InGaZnO4 in the amorphous state, In atom (with a share of the trapped electrons; neighbours O at 2.13, 2.19, 2.38 and 2.61 Å; nearest metal Zn at 2.94 Å; 2.87 Å from the defect) at interstitial H (charge -1; as a hydroxyl; nearest metals Ga at 2.4 Å, Ga at 2.6 Å, Zn at 2.9 Å, In at 2.9 Å and Zn at 3.0 Å) by LAK on r2SCAN geometries (remark: such values missed their lab check, which had only other elements; a learned potential made the glass; it may ionize in a larger cell; metals trap two of the electrons, and in HSE06 such forms are almost never as stable as charge +1; includes a lasting rearrangement of the glass) -> QCC C_Q for In-115 211 MHz, quadrupolar asymmetry parameter ηQ 0.50
amorphous ternary oxide containing indium and zinc in a mole ratio of 1 to 1, In atom (bonded to 6 O; 2.69 Å from the defect) at interstitial H (charge -1; as H on metal; nearest metals In at 1.7 Å, In at 1.9 Å, In at 2.7 Å, In at 2.8 Å and In at 3.4 Å) by DFT-r2SCAN (remark: such values missed their lab check, which had only other elements; a learned potential made the glass; usually not the lowest form at this charge) -> QCC C_Q for In-115 -149 MHz, quadrupolar asymmetry parameter ηQ 0.20
a-In–Ga–Zn–O with cation ratio In:Ga:Zn = 5:1:6, In atom (bonded to 5 O; to 6 O without the defect; 3.35 Å from the defect) at an O vacancy (charge +2; the missing O was bonded to 2 In and 1 Ga; nearest metals In at 2.2 Å, Ga at 2.5 Å, Zn at 3.2 Å, Zn at 3.3 Å and In at 3.3 Å) by HSE06 on r2SCAN geometries (remark: such values missed their lab check, which had only other elements; a learned potential made the glass; includes a lasting rearrangement of the glass) -> QCC C_Q for In-115 -283 MHz
amorphous In-Ga oxide (In:Ga = 2:1), In atom (bonded to 5 O and 1 H; to 6 O without the defect; 1.98 Å from the defect) at an O vacancy holding one H (charge +1; as H on metal; the missing O was bonded to 2 In and 1 Ga; nearest metals Ga at 1.9 Å, In at 2.0 Å, In at 2.1 Å, Ga at 3.4 Å and In at 3.6 Å) by HSE06 on r2SCAN geometries (remark: such values missed their lab check, which had only other elements; a learned potential made the glass; the sign means little, as η is near 1) -> QCC C_Q for In-115 -284 MHz
a-In–Ga–Zn–O with cation ratio In:Ga:Zn = 1:1:2, In atom (with a share of the trapped electrons; neighbours O at 2.14, 2.15, 2.29 and 2.31 Å; nearest metal In at 2.80 Å; 5.02 Å from the defect) at interstitial H (charge -1; as a hydroxyl; nearest metals Ga at 2.4 Å, In at 2.6 Å, Zn at 2.9 Å, Ga at 3.1 Å and Ga at 3.3 Å) by HSE06 on r2SCAN geometries (remark: such values missed their lab check, which had only other elements; a learned potential made the glass; metals trap two of the electrons, and in HSE06 such forms are almost never as stable as charge +1; includes a lasting rearrangement of the glass) -> QCC C_Q for In-115 341 MHz, quadrupolar asymmetry parameter ηQ 0.28
amorphous In-Zn oxide (In:Zn = 5:1), In atom (bonded to 5 O; 3.91 Å from the defect) at interstitial H (charge -1; as H on metal; nearest metals In at 1.9 Å, In at 2.0 Å, In at 2.2 Å, In at 3.2 Å and Zn at 3.3 Å) by DFT-r2SCAN (remark: such values missed their lab check, which had only other elements; a learned potential made the glass; usually not the lowest form at this charge) -> QCC C_Q for In-115 269 MHz, quadrupolar asymmetry parameter ηQ 0.59
amorphous ternary oxide containing indium and gallium in a mole ratio of 3 to 1, In atom (bonded to 5 O at 2.06 to 2.28 Å), quenched structure 3, no defects by LAK on r2SCAN geometries (remark: such values missed their lab check, which had only other elements; a learned potential made the glass) -> QCC C_Q for In-115 -232 MHz
amorphous In2O3, In atom (bonded to 5 O and 1 H; to 5 O without the defect; 2.26 Å from the defect) at interstitial H (charge -1; as H on metal; nearest metals In at 1.8 Å, In at 2.3 Å, In at 2.5 Å, In at 2.5 Å and In at 3.2 Å) by LAK on r2SCAN geometries (remark: such values missed their lab check, which had only other elements; a learned potential made the glass; usually not the lowest form at this charge) -> QCC C_Q for In-115 278 MHz